When Rh₈Co intermetallic [I4/mmm, No. 139] (P = 6 GPa) is calculated with GGA-PBEsol, the lattice parameter a is 7.914 Å, the c-axis length is 3.728 Å, the D_calc is 12.55 g/cc, the average nearest-neighbor distance ⟨dNN⟩ is 2.614 Å, the shortest Co–neighbor distance in the first coordination shell is 2.620 Å and the longest Co bond length in the first coordination shell is 2.622 Å.
We ran r²SCAN on Mg4Sc5Ni [P4/mmm] (+1% uniaxial strain along [001]) and found that its density of states N(E) averaged over approximately EF ± 0.2 eV is 0.845 states/eV per atom, its ΔE vs. the undeformed cell is 0.263 meV per atom and its uniaxial stress (tension positive) is 0.399 GPa.